First-principles data

Calculations on an interstitial yttrium atom in silicon (charge +1, spin 1, about C3v symmetry, nucleus: Y with 10 Si at 2.56 to 2.87 Å, part of the defect and with the most spin) with HSE (remark: the ground state is unsure) yield a Voronoi spin population of the atom of 0.338 electrons, a N_s↑ − N_s↓ in the atom's PAW sphere of 0.005 electrons, a p-orbital spin population in the atom's PAW sphere of 0.023 electrons, a d contribution to the site's PAW-sphere spin magnetisation of 0.311 electrons and a f-orbital spin population in the atom's PAW sphere of 0.001 electrons.
Calculations on a carbon vacancy defect complexed with germanium at the silicon position in 4H-silicon carbide (4H polytype, charge -1, spin 1/2, on the hexagonal site of C and the hexagonal site of Si, about C1 symmetry, nucleus: Si with 3 C at 1.89 to 2.00 Å and 1 Si at 2.56 Å, 3.07 Å from the atom with the most spin) with r²SCAN on HSE06 geometries yield a Voronoi spin population of the atom of 0.071 electrons.